| crystal | symmetry | system | functional | remark | result |
|---|---|---|---|---|---|
| L12 TiIr3 | - | - | LDA | - | density of states within about 0.4 eV of the Fermi energy 0.751 states/eV per atom |
| Ti6Ga2C | Fm-3m, no. 225 | - | PBEsol | - | cell volume per atom 14.8 A^3/atom |
| Bi2Se3O10 | C2/c, no. 15 | phosphorus atom occupying an oxygen lattice site (PO) (site 4 of 5), 1 in 20 | DD-r2SCANH | - | theoretical widest band gap in the vicinity of the Fermi level 3.488 eV; theoretical gap between the highest occupied and lowest unoccupied levels 3.488 eV; total spin moment ms of the cell 1 Bohr magnetons; maximum local spin moment 0.411 Bohr magnetons |
| (100) MnPdNiGa surface | I-4m2, no. 119 | 3.8 Å film | r2SCAN | doubtful | spin polarisation near the Fermi level 8.94 % |
| (10-10) cadmium monoxide surface | P63/m, no. 176 | 12.3 Å film | r2SCAN | - | CBM depth below vacuum 4.84 eV |
| (001) YWN3 surface | Cmcm, no. 63 | 9.0 Å film | r2SCAN | - | theoretical bandgap 1.78 eV |
| (010) Mg2ScSn3 surface | Cmmm, no. 65 | 14.3 Å film | HSE06 | - | density of states within about 0.2 eV of the Fermi energy 0.368 states/eV per atom |
| Ni3In4 | C2/m, no. 12 | - | HSE06 | doubtful: it includes the strain energy of another functional's geometry | formation energy per atom -0.16 eV per atom |
| TiCuAl | Amm2 | Li substituting for Cu (site 2 of 3), 1 in 12 | PBEsol+DMFT | - | maximum long-time d-shell magnetic moment in the paramagnetic phase 0.660 Bohr magnetons; largest instantaneous d-shell magnetic moment 1.754 Bohr magnetons |
| (10-10) MgSc3In2 surface | P-3m1, no. 164 | 8.6 Å film | HSE06 | - | density of states within about 0.2 eV of the Fermi energy 0.690 states/eV per atom |
| ordered GaP0.2As0.4Sb0.4 | Cm, no. 8 | - | r2SCAN | - | cell volume per atom 24.5 A^3/atom |
| cattierite (cobalt disulphide) | - | neutral sulfur vacancy (VS), 24-atom cell, Co-rich | SevenNet-l3i5 (machine-learned potential) | - | formation energy E_f 0.40 eV |
| ordered Ga0.625Al0.375P | Cm, no. 8 | germanium atom occupying a phosphorus lattice site (GeP) (site 4 of 8), 1 in 16 | PBEsol | - | substitution energy E_sub 1.74 eV |
| In2GaP3 | Pmn21, no. 31 | germanium atom occupying a gallium lattice site (GeGa), 1 in 4 | LDA | doubtful: it includes the strain energy of another functional's geometry | substitution energy E_sub 1.26 eV |
| YInGeS4 | P21, no. 4 | neutral indium antisite on the yttrium site (InY), 28-atom cell, from the pure elements | PBEsol | - | formation energy E_f 4.29 eV |
| Sc3Cd2InO8 | Cm, no. 8 | - | r2SCAN+D3(BJ) | - | formation energy per atom -2.67 eV per atom |
| LaMnNP | P4/nmm | Ba substituting for La, 1 in 8 | PBEsol+DMFT | - | maximum long-time d-shell magnetic moment in the paramagnetic phase 1.205 Bohr magnetons; largest instantaneous d-shell magnetic moment 2.192 Bohr magnetons |
| Pd4Ag5 | I4/mmm, no. 139 | - | PBEsol | - | bulk modulus B 152 GPa |
| Nb2V2C3 | R3m, no. 160 | nitrogen atom occupying a carbon lattice site (N_C) (site 1 of 3), 1 in 12 | LDA | - | density of states within about 0.4 eV of the Fermi energy 0.589 states/eV per atom |
| Zn3Se2Te | P3m1, no. 156 | - | PBEsol | - | theoretical widest band gap in the vicinity of the Fermi level 0.488 eV; theoretical gap between the highest occupied and lowest unoccupied levels 0.488 eV |
| tetratantalum hafnium pentacarbide | I4/m, no. 87 | - | MS1 | - | density of states within about 0.4 eV of the Fermi energy 0.285 states/eV per atom |
| Na5HCl4 | R-3m | (11-20) surface, 5.8 Å film | PBEsol | - | ionization potential (IP) 4.71 eV |
| (10-10) MgZn2-type YbCd2 surface | - | 5.1 Å film | PBEsol | - | surface energy γ 0.86 J/m2 |
| MoTlOCl4 | - | phosphorus atom occupying an oxygen lattice site (PO) in a sheet, 1 in 4 | LDA | - | total spin moment ms of the cell 3 Bohr magnetons; maximum local spin moment 0.861 Bohr magnetons |
| (110) SrMg2Au surface | Cmcm, no. 63 | 12.3 Å film | PBEsol | - | density of states within about 0.2 eV of the Fermi energy 0.714 states/eV per atom |
| (010) SrAgCrTe3 surface | P21/m, no. 11 | 8.4 Å film | HSE06 | - | theoretical bandgap 0.57 eV |
| ordered Hg0.75Zn0.25S | P-43m, no. 215 | neutral sulfur interstitial (S_i), 32-atom cell, from the pure elements | HSE06 | doubtful: it includes the strain energy of another functional's geometry | formation energy E_f 1.72 eV |
| Ti2V4Co5Ir | Imm2, no. 44 | - | HSE06 | doubtful: it includes the strain energy of another functional's geometry | mixing energy relative to Ti6Co5Ir and V6Co5Ir in the Immm structure -7.508 meV per atom |
| Ba2LaPd4Sn3 | C222 | - | r2SCAN | - | cell parameter a 6.806 Å; b lattice parameter 6.823 Å; unit-cell edge length c 11.13 Å |
| UAsS | P4/nmm, no. 129 | neutral arsenic vacancy (VAs), 24-atom cell, from the pure elements | r2SCAN | - | formation energy E_f 1.40 eV |
| Ca2ScSbO6 | P21/c | (010) surface, 8.5 Å film | r2SCAN+D3(BJ)-ATM | - | ionization potential (IP) 6.41 eV |
| Sc4IrCoNi2 | R-3m | - | PBEsol | - | bulk modulus B 137 GPa |